## (110)-oriented TbPo surface (Fm-3m), 9.0 Å thin film
PBEsol results
work function: 3.06 eV

## Y2GaSnGe (P21/m), Al substituting for Ga, 1 in 6
LDA results
remark: doubtful: it includes the strain energy of another functional's geometry
substitution energy: 0.41 eV

## (010)-oriented Pb4O2SBr2 surface (C2/m), 8.1 Å thin film
LDA results
remark: doubtful: it includes the strain energy of another functional's geometry
surface energy: 0.51 J/m²

## (11-20)-oriented C40 TaGe2 surface, 9.1 Å thin film
HSE06 results
theoretical band gap: 0.00 eV
experimental value: bulk TaGe2 (C40, P6222): band gap = 0 eV (a metal, no gap)

## V2Co3NiSi6 (R3m)
BEEF-vdW results
density of states within about 0.4 eV of the Fermi level: 0.445 states/eV per atom

## NbWMo2 (P4/mmm), Mo_W (q = 0), supercell of 32 atoms
HISS results
density of states within about 0.4 eV of the Fermi level: 0.374 states/eV per atom

## Sc3RuCo2Sn3 (P-62m)
vdW-DF2 results
theoretical band gap: 0.00 eV

## Mg2Pd3Si (R-3m)
r2SCAN results
lattice constant a: 5.426 Å
lattice constant c: 11.27 Å

## CaGa2As2O7 (R32)
r2SCAN results
mean electron mass: 1.53 electron masses

## rhombohedral KNbO3, Mg_Nb, 25% Mg doping
HSE06 results
theoretical widest gap near the Fermi level: 2.441 eV
theoretical gap between filled and empty levels: 0.854 eV
net spin moment of the cell: 3 μB
largest spin moment on one atom: 0.776 μB

## NaNiO6I (P312), Ni_i (q = 0), supercell of 27 atoms
r2SCAN+rVV10 results
net spin moment of the cell: 4 μB
largest spin moment on one atom: 0.920 μB

## Sr3Ag8In3 (C2/m), neutral In vacancy (next to 4 Ag and 4 In), 28-atom cell
r2SCAN results
mean outward shift of the defect site's first shell of neighbours: -0.103 Å
largest shift of a host atom: 0.196 Å

## K4ZnAsP (R3m)
PBEsol results
transverse speed of sound in a polycrystal: 1.921 km/s
elastic Debye temperature: 196.1 K

## Ca6SnSiO2 (P4/mmm)
MACE-MPA-0 (machine-learned potential) results
volume: 22.4 Å³ per atom

## CdGePAs (Cc)
PBEsol+D3(BJ) results
remark: doubtful: it includes the strain energy of another functional's geometry
energy of formation: 0.00 eV per atom

## FeTeSe (P2/m)
HSE06 results
theoretical widest gap near the Fermi level: 0.380 eV
theoretical gap between filled and empty levels: 0.380 eV

## CdZnO2 (R3m), N_O (next to 3 Cd and 1 Zn), 1 out of 16
r2SCAN results
lattice constant a: 3.355 Å
lattice constant c: 34.20 Å
mean distance from the doped site to its 4 nearest neighbours: 2.098 Å
change in volume per atom: 0.036 %

## Ni3In (P63/mmc), (10-10) surface, 4.6 Å film
PBEsol results
net moment: 0.24 μB per atom

## (11-20)-oriented SrGaSiH surface (P3m1), 8.3 Å thin film
r2SCAN results
remark: doubtful
shortest distance between two atoms: 1.624 Å

## Ir2O2F3, (001) surface slab, slab thickness of about 11 Å, indexed in the ordered cell, F atoms nearest the surface replaced with Cl
HSE06 results
remark: doubtful
theoretical band gap: 0.85 eV

## Al4N3P (Pm), Si_N (site 2 of 3), 1 out of 12
HSE06@PBE results
theoretical widest gap near the Fermi level: 0.842 eV
theoretical gap between filled and empty levels: 0.842 eV
net spin moment of the cell: 1 μB
largest spin moment on one atom: 0.178 μB

## Ca2Ni3GaSi4 (P-4m2), Sc substituting for Ca, 1 in 8
HSE06 results
density of states within about 0.4 eV of the Fermi level: 0.281 states/eV per atom

## (010)-oriented AuAgSn2 surface (P21/m), 4.3 Å thin film
PBEsol results
remark: doubtful: the k-mesh, or the interpolation on it, may be too coarse
work function: 4.41 eV

## Na2Li2SrP2 (R-3m)
r2SCAN results
mean electron mass: 0.42 electron masses

## (110)-oriented IrPdSi2 surface (P21/m), 8.8 Å thin film
r2SCAN+SOC results
density of states within about 0.2 eV of the Fermi level: 0.393 states/eV per atom

## (001)-oriented Sr5Ca2 surface (C2/m), 9.1 Å thin film
HSE06 results
remark: doubtful: it includes the strain energy of another functional's geometry
surface energy: 0.43 J/m²

## RbNiBr3 (P63/mmc), (10-10) surface, 6.3 Å film
HISS results
remark: not the ground state
ionization potential: 6.67 eV

## (001)-oriented Ir2Ni surface (Pnma), 3.9 Å thin film
HISS results
work function: 4.64 eV

## LaY5N6 (C2/m)
PET-MAD-S 1.6 (machine-learned potential) results
energy of formation: -1.92 eV per atom

## Mg2Zr2Zn, (001) surface slab, slab thickness of about 10 Å, indexed in the ordered cell, Mg atoms nearest the surface replaced with In
HISS+SOC results
work function: 3.77 eV

## ScIrBi (F-43m), V_Ir (q = 0), supercell of 24 atoms
HSE06 results
density of states within about 0.4 eV of the Fermi level: 0.579 states/eV per atom

## Mg3Sc9O2 (P-3m1), Cu_Mg (site 2 of 2), 1 out of 6
HSE06 results
density of states within about 0.4 eV of the Fermi level: 0.623 states/eV per atom